Simulation summary

[scalar-relativistic r2SCAN] N–Cl pair (neutral atoms, isolated), lowest-energy state found, μ > 0 for Cl(δ+) polarity: dipole moment (0.1 Å apart) = 3.27 D, dipole moment (0.125 Å apart) = 3.05 D, dipole moment (0.15 Å apart) = -4.00 D, dipole moment (0.2 Å apart) = -4.58 D, dipole moment (0.25 Å apart) = -4.72 D, dipole moment (0.3 Å apart) = -4.70 D
[scalar-relativistic r2SCAN] Tc–Pd pair (neutral atoms, isolated), lowest-energy state found, μ > 0 for Pd(δ+) polarity: dipole moment (1.3 Å apart) = -0.05 D, dipole moment (1.4 Å apart) = -0.06 D, dipole moment (1.5 Å apart) = -0.10 D, dipole moment (1.6 Å apart) = -1.49 D, dipole moment (1.8 Å apart) = -1.10 D, dipole moment (2 Å apart) = -0.99 D
[PBE0-D3(BJ)] gaseous TiCl: dipole moment = 4.05 D, HOMO energy = -5.20 eV, calculated HOMO-LUMO gap = 3.21 eV, zero-point energy = 2.4 kJ/mol, standard entropy at 298 K = 251 J/(mol K), harmonic wavenumber of the strongest infrared band = 407 cm-1
[ωB97X-D3(BJ)] gaseous SiH2ClF: dipole moment = 1.38 D